Simulation summary

Ti₂InN₃(10-10) (P-3m1), slab thickness = 8.0 Å; PBEsol; WF 3.75 eV
WMoS₂Te₂, 2D slab; PBEsol; conduction-band effective mass 0.54 m0
WMoSi₄ (Cmmm); PET-OMAD-S (machine-learned potential); bulk elastic modulus 209 GPa
GaAl5N6, (10-10) film, about 9 Å thick ({11-20} on the underlying hexagonal axes); LDA; E_vac − E_VBM 6.13 eV